First-principles data

RPBE//rev-vdW-DF2 run on the reaction CHCHCO* → CHCHC* + O* on Ir(100) (remark: not checked against measurements) finished: reaction energy for separately adsorbed reactants and products = 0.29 eV
r²SCAN-D4//ωB97X-D3(BJ) run on gas-phase protolysis Rh(EtCp)(chd) + HCl → Rh(chd)Cl + EtCpH, EtCpH: 1-ethylcyclopentadiene, chd: 1,3-cyclohexadiene (remark: the same calculation in ωB97M-V missed its lab check on activation energies; the saddle lies below the separated products) finished: 298 K activation enthalpy for the singlet channel measured from the separated-reactant asymptote = 62.7 kJ mol⁻¹
HSE06 ΔSCF on r²SCAN+rVV10 geometries run on am-HfO₂ with a surface F concentration of 6.7 at./nm², C atom (bonded to 3 H and N; one of 8 alike) of intact adsorbed Hf(NMe2)4, coverage = 0.84/nm2 (remark: not checked against measurements; one small patch, and a learned potential made the glass; the surface is metastable, as it has a lower form) finished: C 1s CLS referenced to C bonded to 3 H and N in free Hf(NMe2)4, average of 8 like atoms = 0.65 eV
PBE0-D3(BJ)/SMD//B3LYP-D4 with 12 explicit outer waters run on the aqueous half-reaction [TiF(OH)(H2O)4]²⁺ + H⁺ + e⁻ ⇌ [TiF(H2O)5]²⁺ (remark: the method's mean absolute error on like measurements is 0.19 V; a structure keeps a stray imaginary mode) finished: standard reduction potential vs. SHE = 0.26 V
PBEsol ΔSCF on HSE06 geometries run on o-Hf₀.₅Zr₀.₅O₂(100)/a-SiO₂ heterostructure, O atom (bonded to 3 Si at 1.80 to 1.86 Å; 4.7 Å from the defect's centre; 4.7 Å into the amorphous SiO2 from the other interface) at an O vacancy (charge +2; 4.6 Å into the amorphous SiO2 from the interface) in a stack (remark: atoms' shifts narrowly missed their lab check; one small model of the interface; the alloy is an ordered stand-in; atoms move off their sites; includes this model's interface dipole; not converged with the cell's size) finished: ΔE_B(O 1s) relative to the mean defect-free o-Hf₀.₅Zr₀.₅O₂ line = 4.24 eV, initial-state (ground-state) contribution to the O 1s CLS vs. the mean line in pristine orthorhombic Hf₀.₅Zr₀.₅O₂ = 3.14 eV
PBEsol + Kubo-Greenwood run on cobalt disilicide (Fm-3m, no. 225), Ni randomly substituted for Co, 25.1 defects per 100 lattice sites, i.e. 75% of the Co sublattice, static lattice, directionally averaged (remark: the extrapolation to zero broadening is over 20% unsure; functionals differ widely on it) finished: electrical resistivity in the T → 0 limit = 5.6 μΩ-cm, specific residual resistivity of the defects ρ_0/c = 0.22 μΩ cm per % of sites
optB88-vdW//rev-vdW-DF2 run on reaction Al(N(CH3)2)(iPr-amd)* → Al(N(CH3)2)* + iPr-amd* on Al/Cu-terminated η2-CuAl(001) (axes b < c < a), iPr-amd: N,N'-diisopropylacetamidinate (remark: the same calculation in rev-vdW-DF2 missed its lab check; the barrier may be too low, as DFT didn't follow the whole path; DFT didn't follow the whole path) finished: energy barrier for the surface reaction from the adsorbed initial state = 0.92 eV
rev-vdW-DF2 on r²SCAN+rVV10 geometries run on amorphous SrTiO3, reaction Ti-O + NH3 → Ti-NH2 + H-O of one molecule with one Ti-O bond, at one 1.98 Å bond picked for a low transition state and for a low product, with the attacked Ti bonded to 5 O, and the leaving O to 3 Ti and 1 Sr at angles of 96°, 107° and 156° to the bond (remark: barely checked against measurements; a learned potential made the glass; other bonds change too; probably about 0.2 eV too low, to judge by coupled cluster on molecules; the search is unsure in glasses with a metal; the attacked bond doesn't fully break) finished: ΔE‡ (relative to the separated gas molecule and glass) = 0.31 eV, activation energy E_a from the lowest-energy pre-reaction state at the bond = 0.18 eV
LC-ωPBE-D3(BJ)/SMD//B3LYP-D4 with no outer waters run on the aqueous conversion of [Sr(H3SiO4)(OH)(H2O)6] (distorted dodecahedral, singlet, ligand bound by 1 OH, protonated at O ×2 and coordinated O) to [Sr(H3SiO4)(OH)(H2O)5] (pentagonal bipyramidal, singlet, ligand bound by 1 O, protonated at O ×3), balanced by liquid water; ligand, in any protonation state: silicate (remark: not checked against measurements) finished: standard ΔG at 25 °C = -7.7 kJ mol⁻¹
r²SCAN+rVV10 run on AlMe2(OiPr) adsorbed on bare θ-TaN(0001), ending in Ta, coverage 1.12 per nm², intact (remark: the surface is metastable, as it has a lower form; at best metastable, as a reacted form is lower in r2SCAN+rVV10) finished: largest change in d(C–H) from the free to the adsorbed molecule = 0.060 Å
PBEsol ΔSCF on HSE06 geometries run on amorphous Al2O3 on amorphous In3GaZn2O8, In atom (bonded to 1 H at 2.05 Å and 5 O at 2.09 to 2.30 Å; bonded to the added H; 1.1 Å into the amorphous In3GaZn2O8 from the interface) at an O vacancy with added H (charge +1; 0.8 Å into the amorphous In3GaZn2O8 from the interface) in a stack (remark: atoms' shifts narrowly missed their lab check; one small model of the interface) finished: In 3d chemical shift relative to the same atom in the absence of the defect = 0.44 eV, In 3d core-level shift in the initial-state approximation, with respect to the same atom in the absence of the defect = 0.56 eV, ΔE_B^final(In 3d), screening term only, vs. the same atom without the defect = -0.12 eV
r²SCAN+rVV10//rev-vdW-DF2 run on Cu(hfac)(cod) adsorbed on Al-terminated θ-CuAl2(001) precovered with 15.9 Al per nm², 1.83 nm² cell, cod: 1,5-cyclooctadiene, hfac: hexafluoroacetylacetonate (remark: the same calculation in rev-vdW-DF2 missed its lab check on clean surfaces; the surface itself rearranges) finished: adsorption energy ΔE_ads (exothermic negative) = -3.08 eV
HISS run on silicon, interstitial silicon, total magnetization (μB): 0 for q = 0, 1 for q = -1 (remark: such barriers missed their lab check, and real ones can be far lower) finished: classical electron capture barrier at charge 0 from the configuration coordinate diagram = 0.00 eV, Marcus-theory energy barrier to electron capture, initial charge 0 = 0.00 eV
PBEsol on r²SCAN+rVV10 geometries run on free-standing (001) slab of monoclinic (P21/c) ZrO₂ with 6 cation layers, 2×1 in-plane supercell, bare slab, 2 Sm replacing Zr plus 1 O vacancy in a 54 Å² cell, dopants in the film's middle layers (remark: not checked against measurements; the doped film is only metastable; includes a rearrangement of a face) finished: E_sol(Sm), bixbyite Sm₂O₃ consumed, monoclinic ZrO₂ released = 0.325 eV per Sm, magnitude of the change in the vacuum-level step ΔE_vac due to doping = 0.52 eV
rev-vdW-DF2 run on bare wurtzite ZnO(10-10), ordered monolayer of the phosphonic acid C12H11O3P (R-PO(OH)2 → RPO3H* + H*, R = biphenyl-4-yl, H* on a surface anion), 3.98 molecules per nm², 2 per cell (remark: not checked against measurements; protons moved, so the layer isn't quite the equation's product) finished: energy of reaction per attached molecule starting from the unfunctionalised substrate and the gas (negative if downhill) = -3.55 eV, reaction energy per unit area relative to the uncoated surface and gas-phase molecules (negative = favorable) = -14.1 eV/nm²
LAK on r²SCAN geometries run on amorphous In-Zn oxide (In:Zn = 2:1), O atom (bonded to 2 In and 2 Zn; 3.42 Å from the defect) at an O vacancy holding one H (charge -1; as H on metal; the missing O was bonded to 4 In; nearest metals In at 2.0 Å, In at 2.2 Å, In at 2.3 Å, In at 2.6 Å and Zn at 3.5 Å) (remark: such values missed their lab check; a learned potential made the glass; it may ionize in a larger cell; metals trap two of the electrons, and in HSE06 such forms are almost never as stable as charge +1) finished: NQCC C_Q for ¹⁷O = -2.12 MHz
harmonic transition-state theory on optB88-vdW//rev-vdW-DF2 run on SiH₃Cl(ads) → SiH₂Cl(ads) + H(ads) on Si-terminated RhSi(011), MnP structure with axes b < a < c, at an Cl precoverage of 8.8 nm⁻², cell cross-section 1.58 nm^2 (remark: the same calculation in rev-vdW-DF2 missed its lab check on clean surfaces' barriers; the layer rearranges into a higher form than its reference, and a lower one may exist; an adsorbed state may be short-lived) finished: log10 of the site-normalized backward rate constant in s⁻¹ at unit coverages, 300 °C = 2.5
HISS run on Si dangling bond (backed by two Si and one Ge) with added OH near the interface of SiO2 on Si0.5Ge0.5(001) strained to Si, Si₀.₅Ge₀.₅ side of interface 2, d = 0.8 Å (remark: one site in one model; the site was built around H, so may be tight; a lower structure may be missing; its depth differs with its charge; not checked against measurements) finished: E_pass with O₂ and H₂ molecules, E_F at midgap of Si₀.₅Ge₀.₅, negative means exothermic = -4.30 eV, passivation energy ΔE_pass with H₂O as precursor and 1/2 H₂ as by-product (negative = exothermic), E_F at midgap of Si₀.₅Ge₀.₅ = -1.54 eV
DFT (PBEsol) run on bare Ru(0001) surface, band of the antisymmetric N-H stretch of NH2 bonded to two Ru (one mode per cell) at the reacting site before the step NH2* → NH* + H* (earlier: NH2 is adsorbed alone), supercell cross-section 1.0 nm² finished: mean length of the bonds involved in the stretch = 1.027 Å
harmonic transition-state theory on RPBE//rev-vdW-DF2 run on reaction Al(CH3)2(Cp)* → Al(CH3)2* + (Cp)* on Al-terminated RuAl(100) (remark: an adsorbate's ring lies on the surface, and has nearly left its metal) finished: log10 of the forward rate constant in s⁻¹ at 200 °C = 12.2, log10 of the forward rate constant in s⁻¹ at 300 °C = 12.5, log10 of the forward rate constant in s⁻¹ at 400 °C = 12.6
B3LYP-D4/C-PCM with 12 explicit outer waters run on aqueous [Cu(C₁₀H₁₃N₂O₈)(H₂O)]²⁻ ion, tetrahedral, singlet, ligand bound by 1 amine N and 2 carboxyl O, protonated at amine N; ligand, in any protonation state: ethylenediaminetetraacetate finished: mean Cu–O_carboxyl distance = 2.166 Å, average Cu–N(amine) bond length = 2.168 Å, average Cu–OH₂ bond length = 2.031 Å, number of hydrogen bonds accepted from the solute by outer-shell water molecules = 1, number of H-bonds accepted from outer-shell waters = 11
LAK on r²SCAN geometries run on amorphous In-Zn oxide (In:Zn = 1:5), O atom (bonded to 4 Zn at 1.92 to 2.03 Å), defect-free, quenched sample 5 (remark: such values missed their lab check; a learned potential made the glass) finished: NQCC C_Q for ¹⁷O = 1.10 MHz
G0W0@ωB97X-D3(BJ)//ωB97X-D3(BJ) run on gaseous W(NMe2), name: (dimethylamido)tungsten (remark: not checked against measurements) finished: negative of the energy of occupied level 7 relative to vacuum, counted from the highest, degenerate levels grouped = 13.7 eV, negative of the energy of occupied level 8 relative to vacuum, counted from the highest, degenerate levels grouped = 14.4 eV, negative of the energy of occupied level 9 relative to vacuum, counted from the highest, degenerate levels grouped = 15.7 eV, negative of the energy of occupied level 10 relative to vacuum, counted from the highest, degenerate levels grouped = 16.0 eV, negative of the energy of occupied level 11 relative to vacuum, counted from the highest, degenerate levels grouped = 16.4 eV, negative of the energy of occupied level 12 relative to vacuum, counted from the highest, degenerate levels grouped = 20.6 eV
r²SCAN+rVV10 run on Be-doped tetragonal (P42/nmc) ZrO₂ with Be on 3.12% of cation sites and compensating vacancies on 1.56% of O sites, film constrained in plane to the (001) net of the polar phase, biaxially strained by -2%, own lowest-energy orientation, alloy modeled by one Zr₃₁BeO₆₃ SQS finished: average bond distance of Be to its bonded neighbors = 1.675 Å